Task: estimate the transition-state theory on rev-vdW-DF2//r2SCAN+rVV10 result for the reaction [C4H9S]* + TiI4 → I* + [C4H9S]TiI3 at a full inhibitor layer of butanethiol (bound by BuSH → C4H9S* + ½ H2; 5.7 per nm²), less one molecule per cell, on bare Ru(0001) (1.57 nm² cell, gas at 10 Pa) (remark: not checked against measurements; from a constrained structure, not a true saddle; the products lie above the transition state; the top may be a constrained point on the way into the layer; with estimated vibrations).
Answer: log10 of the reactive uptake coefficient at 400 °C -7.5

Task: estimate the transition-state theory on rev-vdW-DF2//r2SCAN+rVV10 result for the reaction Hf(OiPr)4 → C12H27HfO4* + H* (by C-H scission; Hf(OiPr)4 = tetraisopropoxohafnium) on bare Cu(111) (1.48 nm² cell, gas at 10 Pa) (remark: this method missed its lab check on sticking probabilities).
Answer: Arrhenius activation energy at 250 °C, relative to the adsorbed state 0.84 eV, base-10 logarithm of the unimolecular rate constant from the adsorbed state in s⁻¹ at 250 °C 4.3, log10 of the reverse rate constant in s⁻¹ at 250 °C 9.9 and log10 of the reactive uptake coefficient at 250 °C -2.4

Task: estimate the transition-state theory on r2SCAN+rVV10 result for the reaction MoOCl(μ-O)* + H2 → MoHO(μ-O)* + HCl on Si(100)-(2×1), with one H on each dimer atom, carrying the product of Si-H* + MoO2Cl2 → Si-MoO2Cl* + HCl (with one of its O inserted into a bond of the surface) (1.18 nm² cell, gas at 10 Pa) (remark: not checked against measurements; the precursor's own reaction is doubtful).
Answer: Arrhenius activation energy for product desorption into the gas phase at 250 °C 0.49 eV, log10 of the pre-exponential factor for product desorption in s⁻¹ at 250 °C 16.2 and log10 k_des (k_des in s⁻¹) for the gaseous product at 250 °C 11.5

Task: estimate the r2SCAN+rVV10 result for MoO2Cl2 adsorbed on a full inhibitor layer of acetylacetone (enol) (bound by Hacac → C5H7O2* + ½ H2; 3.3 per nm²), less one molecule per cell, on clean Mo(110) (1.54 nm² cell).
Answer: closest Mo···Mo contact between the adsorbed molecule and the surface 2.64 angstrom

Q: What does transition-state theory on r2SCAN+rVV10 give for the reaction Ru(tmm)(CO)3 → C7H5O3Ru* + H* (by C-H scission; Ru(tmm)(CO)3 = tricarbonyl(trimethylenemethane)ruthenium) at a full inhibitor layer of (dimethylamino)trimethylsilane (bound by SiMe3(NMe2) → SiC5H14N* + ½ H2; 2.0 per nm²) on clean Rh(111) (0.99 nm² cell, gas at 10 Pa) (remark: not checked against measurements; r2SCAN+rVV10's magnetism here may be an artefact; with estimated vibrations)?
A: The Arrhenius activation energy at 250 °C, relative to the adsorbed state is 0.95 eV, the log10 of the prefactor of the reaction from the adsorbed state in s⁻¹ at 250 °C is 11.3, the base-10 logarithm of the unimolecular rate constant from the adsorbed state in s⁻¹ at 250 °C is 2.2, the log10 of the reverse rate constant in s⁻¹ at 250 °C is 7.8 and the log10 of the reactive uptake coefficient at 250 °C is -8.8.

Task: estimate the r2SCAN+rVV10 result for bis(ethylcyclopentadienyl)ruthenium adsorbed on a full inhibitor layer of acetone (bound by acetone → C3H5O* + ½ H2; 3.4 per nm²), less one molecule per cell, on clean TiN(100) surface (1.78 nm² cell).
Answer: minimum interatomic distance between C of the adsorbed molecule and Ti of the substrate surface 3.00 angstrom, vertical position of the precursor's Ru atom relative to the topmost non-hydrogen atom of the unperturbed layer, positive above 1.6 angstrom and net molecular charge in the adsorbed state (Bader partitioning) -0.01 e

Task: estimate the transition-state theory on optB88-vdW//r2SCAN+rVV10 result for the reaction Hf(NMe2)4 → C8H23HfN4* + H* (by C-H scission; Hf(NMe2)4 = tetrakis(dimethylamido)hafnium) at a full inhibitor layer of butanal (bound by butanal → C4H7O* + ½ H2; 5.4 per nm²) on bare Pt(111) (1.67 nm² cell, gas at 10 Pa) (remark: not checked against measurements; an unconfirmed saddle; the inhibitors move aside, over an unknown barrier; the reference layer relaxed to a lower form; with estimated vibrations).
Answer: Arrhenius activation energy at 250 °C, relative to the adsorbed state 1.77 eV, base-10 logarithm of the unimolecular rate constant from the adsorbed state in s⁻¹ at 250 °C -7.8 and log10 of the reactive uptake coefficient at 250 °C -20.2

Task: estimate the transition-state theory on r2SCAN+rVV10 result for the reaction O-H* + Ru(EtCp)2 → O-Ru(EtCp)* + EtCpH (Ru(EtCp)2 = bis(ethylcyclopentadienyl)ruthenium) at a full inhibitor layer of tris(dimethylamino)(methyl)silane (bound by SiMe(NMe2)3 + H* → SiC5H15N2* + C2H7N; 1.4 per nm²), less one molecule per cell, on amorphous SiO2 with 4.1×10¹⁴ OH/cm² (1.45 nm² cell, gas at 10 Pa) (remark: not checked against measurements; one patch of a glass that a learned potential made; the slab has a lower form; with estimated vibrations).
Answer: log10 of the pre-exponential factor for product desorption in s⁻¹ at 250 °C 18.9

Q: What does HSE06-D3(BJ)//r2SCAN+rVV10 give for MoCl5 adsorbed on a full inhibitor layer of (dimethylamino)trimethylsilane (bound by SiMe3(NMe2) + H* → SiC3H9* + C2H7N; 2.8 per nm²), less one molecule per cell, on ZnO(0001) (wurtzite, hydroxylated, bridging OH 5.6/nm²) (1.44 nm² cell) (remark: not checked against measurements; includes a rearrangement of the surface; the polar slab has an unscreened field)?
A: The E_ads of the molecule (negative = bound) is -4.41 eV.

Task: estimate the transition-state theory on optB88-vdW//r2SCAN+rVV10 result for (tert-butylimido)tris(dimethylamido)tantalum adsorbed on a full inhibitor layer of aniline (bound by aniline → C6H6N* + ½ H2; 2.7 per nm²), less one molecule per cell, on clean W(110) (1.48 nm² cell, gas at 10 Pa) (remark: not checked against measurements; its electronic state is in doubt; with estimated vibrations).
Answer: log10(equilibrium coverage) of the molecularly adsorbed species at 250 °C, as a fraction of sites and with reactions neglected -4.2

Q: What does rev-vdW-DF2//r2SCAN+rVV10 give for the reaction O-H* + HfCl4 → O-HfCl3* + HCl at a full inhibitor layer of butanethiol (bound by BuSH + NH2* → C4H9S* + NH3; 3.8 per nm²) on monoclinic HfO2(001) after amination to coverages of 3.8 nm⁻² bridging NH2 and 3.8 nm⁻² bridging OH (1.06 nm² cell) (remark: not checked against measurements; other bonds change too; the slab has a lower form)?
A: The ΔEr for non-interacting reactants going to non-interacting products is 0.02 eV.

Task: estimate the transition-state theory on optB88-vdW//r2SCAN+rVV10 result for the reaction Mo(PhEt)2 → Mo(PhEt)* + PhEt (Mo(PhEt)2 = bis(ethylbenzene)molybdenum) on H-terminated 4H-SiC(0001) (one H per surface Si atom) (0.98 nm² cell, gas at 10 Pa) (remark: r2SCAN+rVV10 missed its lab check on sticking probabilities; a lower path may exist; crowded by its periodic images; on the hexagonally stacked one of this polytype's two terraces).
Answer: Arrhenius activation energy at 250 °C, relative to the adsorbed state 2.15 eV and base-10 logarithm of the unimolecular rate constant from the adsorbed state in s⁻¹ at 250 °C -7.7

Q: What does HSE06-D3(BJ)//r2SCAN+rVV10 give for tricarbonyl(trimethylenemethane)ruthenium adsorbed on a full inhibitor layer of ethanol (bound by EtOH + OH* → C2H5O* + H2O; 4.5 per nm²), less one molecule per cell, on m-ZrO2(-111) hydroxylated with 4.5 bridging OH nm⁻² (1.33 nm² cell) (remark: not checked against measurements)?
A: The E_ads of the molecule (negative = bound) is -0.89 eV.

Task: estimate the RPBE//r2SCAN+rVV10 result for the reaction Ru(chd)(CO)3 → Ru(chd)(CO)2* + CO (Ru(chd)(CO)3 = tricarbonyl(1,3-cyclohexadiene)ruthenium) on OH-terminated disordered RuO2 layer on Ru(0001) at 3.8 OH/nm², modelling native ruthenium oxide (1.57 nm² cell) (remark: not checked against measurements; its electronic state is in doubt; one patch of a glass that a learned potential made).
Answer: E(separated products) − E(separated reactants), with the surface annealed 1.37 eV

Task: estimate the r2SCAN+rVV10 result for the reaction Ge-H* + MoF6 → Ge-F* + MoHF5 on Ge(100)-(2×1), with one H on each dimer atom (1.28 nm² cell) (remark: this method missed its lab check on barriers; a higher saddle may lie on the way; the path was followed in a higher electronic state).
Answer: apparent barrier (transition state vs. separated reactants) 0.31 eV

Q: What does transition-state theory on HSE06-D3(BJ)//r2SCAN+rVV10 give for tetrakis(dimethylamido)hafnium adsorbed on a full inhibitor layer of octylphosphonic acid (bound by OctPO3H2 + NH2* → PC8H18O3* + NH3; 4.3 per nm²) on a-Si3N4 with 4.3 NH2/nm² and 4.3 NH/nm² (1.16 nm² cell, gas at 10 Pa) (remark: not checked against measurements; one patch of a glass that a learned potential made; the slab has a lower form; with estimated vibrations)?
A: The log10(equilibrium coverage) of the molecularly adsorbed species at 250 °C, as a fraction of sites and with reactions neglected is -10.4.